compound	symmetry	system	functional	remark	A_iso(⁶⁹Ga) [MHz]	b(⁶⁹Ga) (axial hf term, A∥ = a + 2b) [MHz]
GaN	-	Mg-for-Ga substitution (MgGa), charge 0, spin 1/2, about C1 symmetry, nucleus: Ga with 4 N at 1.94 to 1.95 Å, 4.85 Å from the atom with the most spin	DD-PBE0 on HSE06 geometries	may not be the lowest state of this charge; the cell is far too small for this state; the isotropic part lacks core polarization	-22.9	0.88
β-Ga2O3	C2/m	P-for-O substitution (PO), charge 0, spin 1/2, on the O site with 3 Ga at a mean 1.91 Å, about Cs symmetry, nucleus: Ga with 6 O at 1.94 to 2.08 Å, 4.51 Å from the atom with the most spin, mean of 2 alike	DD-PBE0 on HSE06 geometries	this charge is never the stable one; the isotropic part lacks core polarization	17.8	1.82